scalar-relativistic r2SCAN run on an isolated pair of neutral Mn and As atoms, lowest electronic state found, spin-unrestricted (remark: spin-contaminated, so the true ground state's may differ) finished: net unpaired electron count at an internuclear distance of 1.1 Å = 0.00, net unpaired electron count at an internuclear distance of 1.8 Å = 4, net unpaired electron count at an internuclear distance of 2 Å = 4, net unpaired electron count at an internuclear distance of 2.2 Å = 4
HSE06 on r2SCAN geometries run on amorphous indium gallium zinc oxide with an atomic ratio of In:Ga:Zn = 3:1:1, In atom (neighbours O at 2.04, 2.06 and 2.12 Å; H at 2.29 Å; nearest metal In at 3.23 Å; 2.07 Å from the defect) with the most spin in its sphere at an O vacancy holding one H (charge 0; as H on metal; the missing O was bonded to 4 In; nearest metals In at 2.1 Å, In at 2.1 Å, In at 2.6 Å, In at 2.6 Å and In at 2.9 Å) (remark: not checked against measurements; a learned potential made the glass; it may ionize in a larger cell; this method's Ga and In couplings were 30 to 70% too small in two measured radicals; the isotropic part lacks core polarization; this form is never the stable one in HSE06) finished: a_iso(¹¹⁵In) = 4560 MHz, ¹¹⁵In HFCC (smallest-magnitude principal component) = 4457 MHz, intermediate-magnitude principal value of the ¹¹⁵In hyperfine tensor = 4462 MHz, principal value of A(¹¹⁵In) with the largest magnitude = 4760 MHz
rev-vdW-DF2 run on the reaction B2* → 2 B* on Si-terminated CoSi2(111) (remark: this method missed its lab check; the saddle has no imaginary mode on a rigid slab; the barrier may be too low, as DFT didn't follow the whole path) finished: energy barrier for the surface reaction from the adsorbed initial state = 1.63 eV
HSE06 hybrid DFT run on HfO2 on (001)-oriented Si, O atom (bonded to 2 Si at 1.59 to 1.67 Å with an angle of 144°; 1.6 Å from the defect's centre; 0.2 Å into the Si from the interface) at a Si dangling bond (backed by two Si and one O) (charge +1; 1.1 Å into the Si from the interface) in a stack (remark: one small model of the interface) finished: q_IAO(O) in the ground state = -0.87 e
r2SCAN meta-GGA run on AlN (P63mc), I1 stacking fault on (0001), with 10×10²⁰ free electrons per cm³ (remark: not checked against measurements) finished: fault energy per unit area = -7.5 mJ/m²
harmonic transition-state theory on optB88-vdW//rev-vdW-DF2 run on reaction SiBr4* → SiBr3* + Br* on Si-terminated ZrSi2(021) (axes c < a < b) (remark: the same calculation in rev-vdW-DF2 missed its lab check on barriers) finished: log₁₀ of the forward rate constant kf (s⁻¹) at 200 °C = 11.7, log₁₀ of the forward rate constant kf (s⁻¹) at 300 °C = 11.9, log₁₀ of the forward rate constant kf (s⁻¹) at 400 °C = 12.1, log10(k_rev/s⁻¹) at 300 °C, per site at unit coverages = -4.2, log10 of the reactive sticking coefficient at 300 °C = -0.2
DFT-LDA run on wurtzite AlN with Sb on 8.33% of the cation sites, stress-free, one quasi-random Al44Sb4N48 cell (remark: the same calculation in r2SCAN+rVV10 missed its lab check) finished: electromechanical coupling coefficient k_t² = 2.3 %
HSE06 on r2SCAN geometries run on amorphous In-Ga-Zn oxide (In:Ga:Zn = 4:1:1), O atom (bonded to 3 In and 1 Zn at 1.92 to 2.24 Å), defect-free, quenched sample 4 (remark: such values missed their lab check; a learned potential made the glass) finished: ¹⁷O quadrupolar coupling constant C_Q = 2.65 MHz